DFT results

As measured, NaCl (Fm-3m) has a shear modulus of 14.7 GPa, a Young's modulus of 38 GPa (cubic, 293 K, polycrystal average from single-crystal data), a Poisson's ratio of 0.248 (isotropic-solid value), a C11 of 48.7 GPa (cubic, single crystal, 298 K) and a C12 of 13 GPa. According to hybrid DFT (HSE06), rock-salt NaCl has an isotropic shear modulus of 15.3 GPa, an E$_{iso}$ of 38.1 GPa, a Poisson's ratio (polycrystalline average) of 0.246, a C$_{11}$ of 50.7 GPa, a C$_{12}$ of 12.1 GPa and a C$_{13}$ of 12.1 GPa.

When PbF2 (Fm-3m) is measured, the shear modulus is 22.97 GPa (fluorite, 300 K, Hill average of single-crystal elastic constants, ultrasonic pulse), the Young's modulus is 60.6 GPa (β), the Poisson's ratio is 0.33 (β), the C11 is 88.8 GPa (cubic, single crystal, 300 K) and the C12 is 46 GPa (cubic). According to hybrid DFT (HSE06), beta-lead(II) fluoride has an isotropic shear modulus of 24.9 GPa, an E$_{iso}$ of 66.9 GPa, a Poisson's ratio (polycrystalline average) of 0.344, a C$_{11}$ of 110 GPa, a C$_{12}$ of 52.3 GPa and a C$_{13}$ of 52.3 GPa.